According to PBEsol+DMFT, the point defect Ga$_\text{In}$ in B2 RhIn (sublattice concentration 1/16) has a largest persistent d-electron local moment in the paramagnet of 0.089 Bohr magnetons and a max. instantaneous d moment of 1.148 Bohr magnetons.
At the PET-OMat-S (machine-learned potential) level, the (10$\bar{1}$0) surface plane of Nb-Rh-Al compound Nb$_2$RhAl$_3$ (P6$_3$/mmc) (9.0 Å thick film) shows a surface energy σ of 1.80 J/m2.
According to GGA-PBEsol, the (110) surface plane of calcium yttrium selenide (Ca$_4$YSe$_5$) (I4/mmm) (11.6 Å thick film) has a WF of 2.59 eV.
At the GGA-PBEsol level, the Nb-W-Mo compound NbW$_3$Mo$_2$ (Imma) shows a compression modulus of 284 GPa.